Computed values

- ZrSnSe4 (Imm2): AMSET (on r²SCAN's bands) μ_e in the photodiode 33.1 cm² V⁻¹ s⁻¹, hole mobility in the photodiode 30.1 cm² V⁻¹ s⁻¹
- H3KSi (Pnma): HSE06+D3 magnetic moment 0.00 μB/atom